Compound; Symmetry; Case; Method; Result
C2 Si1 W1; P3m1; substitutional N on the C site (NC) (next to 3 Si and 1 W), substituted fraction x = 1/18; DFT (PBEsol); density of states N(E) averaged over approximately E_F ± 0.4 eV 0.334 states/eV per atom
HfWTe8; P422; -; DFT (PBE); density of states N(E) averaged over approximately E_F ± 0.2 eV 0.278 states/eV per atom